{"compound": "trigonal In4AuAg", "space_group": "P-3m1", "system": "4 + 4 superlattice", "method": "SOGGA", "remark": "doubtful: it includes the strain energy of another functional's geometry", "E_form [eV per atom]": 0.0}
{"compound": "LaFI2", "system": "two-dimensional structure, two layers, parallel, I over La", "method": "HSE12", "calculated electronic band gap [eV]": 4.1}
{"compound": "tetragonal IrRu2Hf3", "space_group": "P4/mmm", "method": "HSE06", "D(E) averaged from about 0.4 eV below to about 0.4 eV above E_F [states/eV per atom]": 0.369}
{"compound": "ScAlO3", "space_group": "Pm-3m", "method": "LDA", "electron band mass [m_0]": 0.59}
{"compound": "Ga2AlInO4", "space_group": "R-3m", "system": "1 + 1 superlattice", "method": "r²SCAN", "theoretical density [g/cc]": 5.905, "mean distance to the closest neighbouring atom [Å]": 2.022, "length of lattice vector a [Å]": 2.991, "unit-cell parameter c [Å]": 37.59, "average distance from Al to its 6 nearest neighbors [Å]": 1.961, "average distance from In to its 6 nearest neighbors [Å]": 2.122}
{"compound": "orthorhombic GaAlFe4Ti2", "space_group": "Pmma", "system": "2 + 2 superlattice", "method": "PBEsol+DMFT", "maximum dynamically screened moment of a d shell in the paramagnetic state [μB]": 0.407, "largest instantaneous d-shell magnetic moment [μB]": 1.734, "ratio of the quasiparticle effective mass to the band mass": 1.486}
{"compound": "hexagonal InAu6Ag", "space_group": "P-6m2", "method": "LDA", "remark": "doubtful: the k-mesh, or the interpolation on it, may be too coarse", "D(E) averaged from about 0.4 eV below to about 0.4 eV above E_F [states/eV per atom]": 0.280}
{"compound": "orthorhombic AgCuNb10", "space_group": "Cmmm", "system": "1 + 1 superlattice", "method": "r²SCAN", "volume [Å³ per atom]": 17}
{"compound": "orthorhombic BiAg2Sb", "space_group": "Pmma", "system": "1 + 1 superlattice", "method": "BLYP", "volume [Å³ per atom]": 26}
{"compound": "tetragonal In2Mg4CaSrO2", "space_group": "P4/mmm", "system": "1 + 1 superlattice", "method": "GGA-PBEsol", "D(E) averaged from about 0.4 eV below to about 0.4 eV above E_F [states/eV per atom]": 0.345}
{"compound": "tetragonal scheelite VBiO4", "method": "mBJ", "calculated electronic band gap [eV]": 2.6}
{"compound": "1T-NbS2", "space_group": "P-3m1", "method": "LDA+SOC", "D(E) averaged from about 0.4 eV below to about 0.4 eV above E_F [states/eV per atom]": 0.533}
{"compound": "tetragonal InAlAu2Hf4", "space_group": "P4/mmm", "system": "1 + 1 superlattice", "method": "GGA-PBEsol", "E_form [eV per atom]": -0.4}
{"compound": "Ni3GeTe2", "system": "two-dimensional structure, two layers, parallel, Te over Te", "method": "rVV10", "work function φ [eV]": 4.4}
{"compound": "CaPd2SiP", "space_group": "I4mm", "method": "r²SCAN", "length of lattice vector a [Å]": 4.138, "unit-cell parameter c [Å]": 9.908, "theoretical density [g/cc]": 6.107, "mean distance to the closest neighbouring atom [Å]": 2.492, "average distance from Ca to its 16 nearest neighbors [Å]": 3.180}
{"compound": "tetragonal GaCuSrN", "space_group": "P4/nmm", "method": "PET-MAD-S 1.6 (machine-learned potential)", "E_form [eV per atom]": -0.5}
{"compound": "Cs2BaSrSb2", "space_group": "Pccm", "system": "1 + 1 superlattice", "method": "LDA", "remark": "doubtful: it includes the strain energy of another functional's geometry", "E_form [eV per atom]": -0.9}
{"compound": "AgPN2", "space_group": "I-42d", "method": "r²SCAN", "electron band mass [m_0]": 0.48}
{"compound": "orthorhombic RuWTa2Hf2", "space_group": "Pmm2", "system": "2 + 2 superlattice", "method": "r²SCAN", "D(E) averaged from about 0.4 eV below to about 0.4 eV above E_F [states/eV per atom]": 0.886}
{"compound": "hexagonal GaAlTi4O2", "space_group": "P-6m2", "system": "1 + 1 superlattice", "method": "r²SCAN", "E_form [eV per atom]": -1.6}
{"compound": "cubic PbCoMnZr", "space_group": "F-43m", "method": "TM", "remark": "not the ground state", "D(E) averaged from about 0.4 eV below to about 0.4 eV above E_F [states/eV per atom]": 1.030, "DOS spin polarization near E_F [%]": -65.10, "largest on-site spin moment [μB]": 3.225}
{"compound": "tetragonal NaPoS2", "space_group": "I41/amd", "method": "r²SCAN", "volume [Å³ per atom]": 24}
{"compound": "orthorhombic InAuCuZr3", "space_group": "Pmma", "system": "2 + 2 superlattice", "method": "BEEF-vdW", "volume [Å³ per atom]": 20}
{"compound": "AlGaSeS", "system": "two-dimensional structure, two layers, parallel, Se over Se", "method": "r²SCAN-L", "remark": "doubtful", "IP [eV]": 5.1}
{"compound": "AgIn3SbAsSe2", "space_group": "Pmm2", "system": "3 + 3 superlattice", "method": "SOGGA", "E_form [eV per atom]": -0.2}
{"compound": "rhombohedral AgNi2RhMg4", "space_group": "R-3m", "method": "PET-OMat-S (machine-learned potential)", "bulk modulus [GPa]": 87}
{"compound": "tetragonal LaCaTeSe", "space_group": "P4/mmm", "system": "3 + 3 superlattice", "method": "HSE06", "volume [Å³ per atom]": 30}
{"compound": "Ag2AsPSe2", "space_group": "P21/m", "system": "1 + 1 superlattice", "method": "HSE06", "remark": "doubtful: it includes the strain energy of another functional's geometry", "E_form [eV per atom]": -0.1}
{"compound": "Cu4Ge2Se3S3", "space_group": "Pmm2", "system": "1 + 1 superlattice", "method": "r²SCAN", "theoretical density [g/cc]": 5.096, "mean distance to the closest neighbouring atom [Å]": 2.299, "length of lattice vector a [Å]": 3.868, "b [Å]": 11.39, "unit-cell parameter c [Å]": 5.416, "average distance from S to its 4 nearest neighbors [Å]": 2.288}
{"compound": "orthorhombic AuPd3Fe2", "space_group": "Cmmm", "method": "GGA-PBEsol", "D(E) averaged from about 0.4 eV below to about 0.4 eV above E_F [states/eV per atom]": 0.828, "DOS spin polarization near E_F [%]": -60.84, "largest on-site spin moment [μB]": 3.006}
{"compound": "CuIn2AsS2", "space_group": "I-4m2", "method": "r²SCAN+D3(BJ)", "volume [Å³ per atom]": 23}
{"compound": "monoclinic Ga2PtPdLa2N2", "space_group": "P21/m", "system": "2 + 2 superlattice", "method": "BEEF-vdW", "D(E) averaged from about 0.4 eV below to about 0.4 eV above E_F [states/eV per atom]": 0.357}